Calculated properties

In the lab, NiO (R-3m) shows an ordered moment of 2 μB (rhombohedral, for Ni, neutron diffraction). At the DD-PBE0 level, NiO (R-3m) shows a largest spin moment on one atom of 1.423 μB.
According to r2SCAN+D3(BJ), V2TiMoS8 (Pmm2) has a density of states within about 0.4 eV of the Fermi level of 0.371 states/eV per atom, a spin polarisation near the Fermi level of 21.13 % and a largest spin moment on one atom of 0.883 μB.
At the DFT-HSE06 level, Ru3ZnSiGe (I4/mmm) shows a bulk modulus of 232 GPa.
According to PET-OMAD-S (machine-learned potential), Sr3Hg2Mg2P4 (P-3m1) (remark: without LO-TO splitting) has a top optical phonon of 328 cm⁻¹.
At the DFT-PBEsol level, Ba2Cr2OSe2F2 (I4/mmm) (remark: not the ground state) shows a volume of 18.4 Å³ per atom.
According to DFT-HSE06, SrCaAg2Ga2 (P-3m1) (remark: without LO-TO splitting) has a top optical phonon of 190 cm⁻¹.
At the rev-vdW-DF2 level, Li2TiCl6 (R-3) (remark: without LO-TO splitting) shows a top optical phonon of 379 cm⁻¹.
At the LC-ωPBE level, SnSi2Ge3 (I-4m2) (+2% strain along [001], no Poisson relaxation) shows a theoretical smallest direct gap of 5.320 eV.
At the AM05 level, RbLaTl2Br6 (R3) shows a theoretical band gap of 3.46 eV.
According to DFT (LDA), KRb2TeF (P4/mmm) has a theoretical band gap of 1.89 eV.
At the N12 level, MgFe2O3 (C2/m) (external pressure of 3 GPa) (remark: not the ground state) shows a volume of 9.1 Å³ per atom.
According to evGW@r2SCAN, HgBeZn2S2Se2 (P2) has a theoretical smallest direct gap of 2.430 eV.